DFT results

According to DFT (r2SCAN), BaMgPt2Sn in I-4m2 has a calculated band gap of 0.00 eV.